With PBE0-1/3, we obtain for tetragonal Na₂Lu₂SbCl₅ (space group I4/mmm) (pressurized to 1 GPa) a calculated smallest direct gap of 2.044 eV.
With revM06, we obtain for monoclinic Mg₂SbN₃ (space group C2/c) a calculated smallest direct gap of 4.543 eV.
With DFT-PBEsol, we obtain for Co4P4Se3S (space group R3) (+3% biaxial strain in the (11-20) plane) a calculated smallest direct gap of 0.954 eV.
With DFT-HSE06, we obtain for orthorhombic LaScO₂Se (space group Cmcm) (+1.2% uniaxial deformation along [100]) a calculated smallest direct gap of 3.167 eV, an energy relative to the unstrained cell of 1.066 meV/atom and a uniaxial stress, positive in tension of 1.706 GPa.
Calculations on tetragonal CaTiPb₂O₆ (space group P4mm) with HSEsol yield a calculated smallest direct gap of 3.025 eV.
Calculations on rhombohedral CsRbSn₂O₃ (space group R3̄m) (shear strain of +2.4% between the [11̄00] and [0001] directions) with DFT (LDA) yield a calculated smallest direct gap of 0.774 eV.
Calculations on monoclinic Sr₂Sn₃O₈ (space group C2/m) with evGW@r2SCAN yield a calculated smallest direct gap of 5.456 eV.
Calculations on trigonal PtZrSnSe₆ (space group P312) (same cell size and shape as HfZrSnSe₆) with LDA+U yield a calculated smallest direct gap of 0.584 eV.